IrNi2Si6 (space group P-3m1) by DFT (PBE) => heat of formation -0.40 eV per atom